{"compound": "La3YSe4", "space_group": "Cmmm", "method": "r²SCAN+rVV10", "elastic tensor component C11 [GPa]": 124, "elastic tensor component C12 [GPa]": 21.5, "elastic tensor component C13 [GPa]": 90.6, "elastic tensor component C22 [GPa]": 192, "elastic tensor component C23 [GPa]": 19.9, "elastic tensor component C33 [GPa]": 124}
{"compound": "dissakisite CaLaMgAl2Si3O12(OH)", "method": "DFT (r2SCAN)", "elastic tensor component C11 [GPa]": 250, "elastic tensor component C12 [GPa]": 87.4, "elastic tensor component C13 [GPa]": 69.9, "elastic tensor component C22 [GPa]": 261, "elastic tensor component C23 [GPa]": 75.3, "elastic tensor component C33 [GPa]": 262}
{"compound": "FeCrO2F2", "space_group": "Pmm2", "method": "r²SCAN+U+rVV10", "elastic tensor component C11 [GPa]": 296, "elastic tensor component C12 [GPa]": 74.6, "elastic tensor component C13 [GPa]": 36.5, "elastic tensor component C22 [GPa]": 319, "elastic tensor component C23 [GPa]": 18.7, "elastic tensor component C33 [GPa]": 64.2}
{"compound": "YIr2GeSi", "space_group": "P4/nmm", "method": "DFT (r2SCAN)", "elastic tensor component C11 [GPa]": 265, "elastic tensor component C12 [GPa]": 144, "elastic tensor component C13 [GPa]": 146, "elastic tensor component C33 [GPa]": 273, "elastic tensor component C44 [GPa]": 69.6, "elastic tensor component C66 [GPa]": 76.5}
{"compound": "Ho2InGe2", "space_group": "P4/mbm", "method": "DFT (r2SCAN)", "elastic tensor component C11 [GPa]": 102, "elastic tensor component C12 [GPa]": 56.0, "elastic tensor component C13 [GPa]": 56.2, "elastic tensor component C33 [GPa]": 143, "elastic tensor component C44 [GPa]": 53.4, "elastic tensor component C66 [GPa]": 18.0}
{"compound": "Y7Ir2Te2", "space_group": "Imm2", "method": "DFT (r2SCAN)", "elastic tensor component C44 [GPa]": 25.6, "elastic tensor component C55 [GPa]": 37.7, "elastic tensor component C66 [GPa]": 44.1}
{"compound": "C14H22Cl4N4", "space_group": "P-1", "method": "r²SCAN+rVV10", "elastic tensor component C11 [GPa]": 31.5, "elastic tensor component C12 [GPa]": 16.8, "elastic tensor component C13 [GPa]": 15.8, "elastic tensor component C22 [GPa]": 29.7, "elastic tensor component C23 [GPa]": 12.9, "elastic tensor component C33 [GPa]": 16.8}
{"compound": "LaAgTeSe", "space_group": "P21/c", "method": "r²SCAN+rVV10", "elastic tensor component C46 [GPa]": 2.3}
{"compound": "TaNb2Ge6", "space_group": "C222", "method": "DFT (r2SCAN)", "elastic tensor component C44 [GPa]": 112, "elastic tensor component C55 [GPa]": 113, "elastic tensor component C66 [GPa]": 111}
{"compound": "La3Zn4Ge2", "space_group": "C2/m", "method": "DFT (r2SCAN)", "elastic tensor component C46 [GPa]": -1.4}
{"compound": "Mg4MnTe4S", "space_group": "I-4", "method": "r²SCAN+rVV10", "elastic tensor component C11 [GPa]": 58.4, "elastic tensor component C12 [GPa]": 33.5, "elastic tensor component C13 [GPa]": 37.7, "elastic tensor component C33 [GPa]": 54.2, "elastic tensor component C44 [GPa]": 20.1, "elastic tensor component C66 [GPa]": 16.1}
{"compound": "Y2MnGe2", "space_group": "C2/m", "method": "DFT (r2SCAN)", "elastic tensor component C11 [GPa]": 137, "elastic tensor component C12 [GPa]": 54.1, "elastic tensor component C13 [GPa]": 37.2, "elastic tensor component C22 [GPa]": 172, "elastic tensor component C23 [GPa]": 42.8, "elastic tensor component C33 [GPa]": 177}
{"compound": "C5H8N2O5", "space_group": "P-1", "method": "r²SCAN+rVV10", "elastic tensor component C11 [GPa]": 34.4, "elastic tensor component C12 [GPa]": 19.7, "elastic tensor component C13 [GPa]": 9.7, "elastic tensor component C22 [GPa]": 106, "elastic tensor component C23 [GPa]": 9.8, "elastic tensor component C33 [GPa]": 24.5}
{"compound": "RbNa2Si17", "space_group": "Fd-3m", "method": "DFT (r2SCAN)", "elastic tensor component C11 [GPa]": 158, "elastic tensor component C12 [GPa]": 44.0, "elastic tensor component C44 [GPa]": 55.5}
{"compound": "ordered SrMg2.5Zn2.5", "space_group": "Pmmm", "method": "DFT (r2SCAN)", "elastic tensor component C11 [GPa]": 103, "elastic tensor component C12 [GPa]": 23.1, "elastic tensor component C13 [GPa]": 19.9, "elastic tensor component C22 [GPa]": 75.7, "elastic tensor component C23 [GPa]": 21.0, "elastic tensor component C33 [GPa]": 75.3}
{"compound": "Ba4ZnAl3", "space_group": "Pmm2", "method": "DFT (r2SCAN)", "elastic tensor component C44 [GPa]": 11.5, "elastic tensor component C55 [GPa]": 4.0, "elastic tensor component C66 [GPa]": 14.3}